Simulation summary

RPBE on rescaled r²SCAN geometries run on Cu (Fm-3m), F-N pair (F on Cu's site and interstitial N), 108-site supercell, 3.21 Å apart, sharing no host neighbours, N beside 6 Cu (remark: not checked against measurements) finished: pair binding energy (positive when binding is favorable) = 0.247 eV